Au-197 Mossbauer data on HfAu2Br6 (No. 15) was studied in r2SCAN+rVV10, where its quadrupolar splitting for Au equals -3.26 mm/s, its gold electric field gradient (V_zz) equals -30.4 ×10²¹ V/m² and its Au-site field-gradient asymmetry parameter equals 0.26.
The 197Au Mössbauer spectrum of CaAuZnAl2 (Imm2) was studied in r2SCAN, where its quadrupolar splitting for Au equals -1.17 mm/s, its gold electric field gradient (V_zz) equals -10.5 ×10²¹ V/m² and its Au-site field-gradient asymmetry parameter equals 0.57.